Calculated properties

Task: estimate the DFT (PBEsol) result for the (101) face of Sc$_3$Rh$_2$Pt (space group P4/mmm, tetragonal) (9.1-Å-thick slab).
Answer: mean density of states in a window of roughly ±0.2 eV centred on E$_F$ 0.503 states/eV per atom

Task: estimate the TM result for Hf4AlP (space group P4/mcc).
Answer: mean density of states in a window of roughly ±0.4 eV centred on E$_F$ 0.605 states/eV per atom

Task: estimate the hybrid DFT (HSE06) result for P substituting for As in BaCuAs (space group I41md) (1 in 10).
Answer: calculated maximum gap around the Fermi energy 0.733 eV and calculated highest occupied to lowest unoccupied eigenvalue gap 0.733 eV

Q: What does DFT (PBEsol) give for Zr substituting for Hf (6-fold site) in Hf2Rh (space group Fd-3m) (1 in 16)?
A: The substitution energy E$_{sub}$ is 0.1 eV.